Calculated properties

Mn2Co3Si2 (space group Immm) was studied in r2SCAN, where its net magnetization equals 1.20 Bohr magnetons per atom.
Within r2SCAN, AlGaSiO4 (space group R3c) is found to have a net magnetization of 0.00 Bohr magnetons per atom.
AlNiSc2 (space group Fm-3m) was studied in r2SCAN, where its net magnetization equals 0.00 Bohr magnetons per atom.
K5Te (space group Pmmn) was studied in r2SCAN, where its net magnetization equals 0.00 Bohr magnetons per atom.